Calculated properties

hybrid DFT (HSE06) predicts that a defect pair of an As vacancy and a Si-on-Ga substitution (V_As–Si_Ga) in zinc-blende gallium(III) arsenide (F-43m) (charge +1, spin 1/2, about Cs symmetry, nucleus: As with 4 Ga at 2.44 to 2.50 Å, 6.13 Å from the atom with the most spin, mean of 2 alike) (remark: this charge is never the stable one) has an arsenic-75 quadrupolar coupling constant C_Q of 26.7 MHz, an EFG asymmetry parameter η of 0.76, a local spin population from Voronoi analysis of 0.032 electrons, a l = 0 projected spin population in the atom's PAW sphere of 0.003 electrons and a l = 1 component of the spin population in the atom's PAW sphere of 0.016 electrons.